Calculated properties

[r²SCAN] Hf2InN (hafnium indium nitride) (R3m), neutral antisite Hf on the In sublattice (HfIn), 28-atom supercell, referenced to the pure elements: formation energy = 0.76 eV
[optB86b-vdW] Mg-Cu-Ga compound Mg6CuGa2 (P-62m), neutral antisite Ga on the Mg sublattice (GaMg) (13-fold site), 27-atom supercell, referenced to the pure elements (remark: doubtful: it includes the strain energy of another functional's geometry): formation energy = 0.23 eV